F12H24N6O12S3Sb4 [P3] was studied in r2SCAN, corrected for spin-orbit coupling, where its E_form equals -1.31 eV/atom.